{"compound": "a-GaZnO (Ga:Zn = 5:1)", "system": "Zn atom (bonded to 4 O; 3.53 Å from the defect) at an O vacancy holding one H (charge -1; as H on metal; the missing O was bonded to 3 Ga; nearest metals Ga at 1.3 Å, Ga at 2.0 Å, Ga at 2.4 Å, Ga at 3.0 Å and Ga at 3.5 Å)", "method": "r2SCAN", "remark": "not checked against measurements; a learned potential made the glass; metals trap two of the electrons, and in HSE06 such forms are almost never as stable as charge +1; without the cell's charged background, about 0.2 eV higher per unit of positive charge; with the core hole its sign may differ", "initial-state zinc 1s core-electron binding energy minus its mean value in the film without defects [eV]": 0.31, "initial-state Zn 1s core-level binding energy shift relative to the same atom in the defect-free structure [eV]": -0.08}
{"compound": "SiO2/Si3N4 (model 2)", "system": "O atom (bonded to 2 Si at 1.62 to 1.64 Å with an angle of 146°; 5.1 Å into the amorphous SiO2 from the interface) in a stack", "method": "HSE06 ΔSCF", "remark": "atoms' shifts narrowly missed their lab check; one small model of the interface", "O 1s core-level shift with respect to the mean binding energy in the a-SiO2 interior [eV]": 0.16}
{"compound": "SiOCH, modeled as methylated amorphous SiO2 with 2.8 Si-CH3 and 1.4 OH per nm²", "system": "tris(tert-butoxy)(hydroxy)silane adsorbed, supercell area of 1.45 nm²", "method": "r2SCAN+rVV10", "remark": "not checked against measurements; one patch of a glass that a learned potential made; the slab may have a lower form", "adsorption energy of the intact molecule, negative when bound [eV]": -1.09}
{"compound": "reaction Ru(PhEt)(chd)* → Ru(chd)* + PhEt* on Ru(0001)", "system": "PhEt: ethylbenzene, chd: 1,3-cyclohexadiene", "method": "optB88-vdW//rev-vdW-DF2", "remark": "this method puts whole depositions too far uphill", "reaction energy for separately adsorbed reactants and products [eV]": -2.44}
{"compound": "Si(100)-(2×1) with two H atoms per dimer, one at each end", "system": "Cl atom (in ClMoO2; bonded to Mo) of the adsorbed product of the step Si-H* + MoO2Cl2 → Si-MoO2Cl* + HCl, adsorbed at an areal density of 0.85/nm²", "method": "PBEsol ΔSCF on r2SCAN+rVV10 geometries", "remark": "its lab check passed, but had no case like this; the product may have lower forms; less sure, as electrons probably drifted into a level that the hole pulls down", "E_B(Cl 2p3/2) (adsorbate-free surface E_vac = 0, calibrated to one experimental line) [eV]": 203.97}
{"compound": "rutile SnO2", "space_group": "P42/mnm", "system": "vacancy of O, charge +1, spin 1/2, about C2v symmetry, nucleus: Sn with 6 O at 2.05 to 2.12 Å, 3.71 Å from the atom with the most spin", "method": "PBEsol on HSE06 geometries", "Voronoi spin population of the atom [electrons]": 0.014}
{"compound": "gas-phase dissociation SnMeI2 → SnMeI + I", "method": "CCSD(T)//ωB97X-D3(BJ)", "remark": "not checked against measurements", "bond dissociation energy D_0 [eV]": 1.34}
{"compound": "(0001) LaF3", "system": "reaction La(acac)* + 2 F* → La vacancy + LaF2(acac)(g) at a top La atom (originally bonded to 9 F), cell area 1.33 nm²", "method": "RPBE//r2SCAN+rVV10", "remark": "not checked against measurements", "E_des of the etch product [eV]": 2.07}
{"compound": "ferroelectric LN", "space_group": "#161", "system": "Al_i defect", "method": "r2SCAN", "remark": "a lower state may be missing", "unpaired-spin count for q = +2": 1}
{"compound": "gaseous AsH2(vinyl)", "system": "name: vinylarsine", "method": "ωB97X-D3(BJ)", "ZPVE [eV]": 1.594, "min. harmonic vib. freq. [cm-1]": 132, "max. harmonic vib. freq. [cm-1]": 3230}
{"compound": "Sn at the symmetric Σ9 (114)[1-10] tilt GB in Mo (bcc)", "system": "on Mo sites, solute coverage 4.75 atoms/nm²", "method": "r2SCAN + Landauer transport", "remark": "this method missed its lab check on pure metals' clean boundaries; may not be converged", "additional specific resistance due to the solute [fΩ m²]": 0.273, "areal resistance [fΩ m²]": 1.16, "electron reflection coefficient R (mean) [%]": 58.9, "Landauer–Büttiker conductance per unit area [×10¹⁵ S/m²]": 0.5057}
{"compound": "gas-phase DI process e⁻ + Ta(GeH3)Cl4 → 2e⁻ + TaCl4⁺ + GeH3", "method": "B2GP-PLYP-D3(BJ)//ωB97X-D3(BJ)", "remark": "not checked against measurements", "thermodynamic threshold (T = 0 K) [eV]": 9.06}
{"compound": "O_i defect in amorphous In-Ga-Zn oxide, cation ratio In:Ga:Zn = 1:4:1", "system": "at a site where it rests at charge 0 as a peroxide ion, with O bonded to Ga at 2.06 Å, In at 2.26 Å, Zn at 2.29 Å, and O bonded to Ga at 1.97 Å, In at 2.17 Å, Fermi level at the conduction band minimum, against ½O2", "method": "HISS", "remark": "a learned potential made the glass; not checked against measurements, and a related check on crystals missed; one site in one model", "energy required to form the defect in charge state 0 [eV]": 1.22, "energy required to form the defect in charge state -2 [eV]": -2.00}
{"compound": "isolated slab with 3 metal-atom layers built from bulk P21/c HfO2 in the (111) orientation", "system": "4 × (O → 2 F) per face per cell, cell area 49 Å²", "method": "r2SCAN on r2SCAN+rVV10 geometries", "remark": "not checked against measurements", "surface formation energy (mean of both faces, relative to the crystal and free HF and H2O at 0 K) [J/m^2]": -0.8, "energy with respect to the bulk monoclinic (P21/c) phase and isolated HF and H2O molecules at 0 K [meV per cation]": -429.4, "E_sub per substitution of 2 F for one O on the pristine slab, using HF and producing H2O (negative when energetically favoured) [eV]": -1.757, "abs(E_vac(top face) − E_vac(bottom face)) [eV]": 0.00}
{"compound": "surface reaction CH3C(CH2)CH3_ads → CH3C(CH2)CH2_ads + H_ads on TiN(100), N/Ti termination", "method": "optB88-vdW//rev-vdW-DF2", "remark": "not checked against measurements", "reaction energy for separately adsorbed reactants and products [eV]": 0.37}
{"compound": "monoclinic Ni-Bi compound NiBi2", "space_group": "#12", "system": "crystal structure from r²SCAN, cell edges b, c, a in order of increasing length", "method": "r2SCAN", "average Fermi velocity [×10⁵ m/s]": 6.16}
{"compound": "amorphous oxide with a metal composition of In:Ga:Zn = 3:1:2", "system": "O atom (bonded to 1 In, 1 Ga and 1 Zn at 1.82 to 2.05 Å), quenched structure 5, no defects", "method": "LAK on r2SCAN geometries", "remark": "such values missed their lab check; a learned potential made the glass", "¹⁷O QCC (C_Q) [MHz]": 5.08}
{"compound": "dissociation of adsorbed CH2CH into adsorbed C2H2 and H on Ir(211)", "method": "r2SCAN+rVV10//rev-vdW-DF2", "remark": "the same calculation in rev-vdW-DF2 missed its lab check", "E_a from the adsorbed reactant [eV]": 0.51}
{"compound": "gaseous ReH3", "system": "name: rhenium trihydride", "method": "ωB97M-V//ωB97X-D3(BJ)", "remark": "not checked against measurements; a ground state's spin is unsure; the ion may have a lower form", "adiabatic electron affinity [eV]": 1.43}
{"compound": "O-vacancy defect near the interface of an amorphous HfO2 film on amorphous InGa3Zn2O8", "system": "0.2 Å into the amorphous HfO2 from interface 1, total charge +2, reaction: H in the O vacancy + H on a nearby anion → the vacancy + H2", "method": "HISS + transition-state theory with a kT/h prefactor", "remark": "one path at one site in one model; an end point may not be fully relaxed; the reactants have a lower arrangement; not checked against measurements", "log₁₀ of the forward reaction rate (s⁻¹) including zero-point energy at 125 °C": 10.5, "log₁₀ of the forward reaction rate (s⁻¹) including zero-point energy at 400 °C": 11.7}
{"compound": "the reaction Al(CH3)2Cl2* → Al(CH3)2Cl* + Cl* on Al/Ni-terminated NiAl(110)", "method": "harmonic transition-state theory on r2SCAN+rVV10//rev-vdW-DF2", "remark": "the same calculation in rev-vdW-DF2 missed its lab check on barriers", "base-10 logarithm of the forward reaction rate constant in s⁻¹ at 200 °C": 8.4, "base-10 logarithm of the forward reaction rate constant in s⁻¹ at 300 °C": 9.1, "base-10 logarithm of the forward reaction rate constant in s⁻¹ at 400 °C": 9.6, "log10 k_b (s⁻¹ per site, unit coverages) at 300 °C": 7.5}
{"compound": "the gas-phase reaction Ir(acac)(cod) → Ir(CH3)(cod) + CH3C(O)CHCO", "system": "acac: acetylacetonate, cod: 1,5-cyclooctadiene", "method": "PBE0-D3(BJ)", "remark": "the same calculation in ωB97M-V missed its lab check on main-group barriers; the saddle lies below the separated products; a bond opens before this saddle, over an unknown barrier", "ΔH‡_298 (single step) [kJ mol⁻¹]": 171.2, "ΔS‡ at 298 K and 1 bar for one step [J/(mol K)]": -10}
{"compound": "CO adsorbed on bare CoSi2(111), ending in a Si-Co-Si trilayer", "system": "coverage 0.91 per nm², intact", "method": "vdW-DF2", "shortest adsorbate–surface C–Co distance [angstrom]": 1.79}
{"compound": "amorphous Si3N4 with surface densities of 4.3 NH2 and 4.3 NH per nm²", "system": "reaction N-H* + Ru(EtCp)2 → N-Ru(EtCp)* + EtCpH (Ru(EtCp)2 = bis(ethylcyclopentadienyl)ruthenium) at a full inhibitor layer of methanesulfonic acid (bound by MeSO3H + NH2* → CH3SO3* + NH3; 3.4 per nm²), supercell area of 1.16 nm²", "method": "r2SCAN+rVV10", "remark": "not checked against measurements; its edge-sharing tetrahedra may be unusually reactive; one patch of a glass that a learned potential made; the slab has a lower form", "E(adsorbed products) − E(separated reactants) [eV]": 2.79, "reaction energy between isolated reactants and isolated products [eV]": 3.14}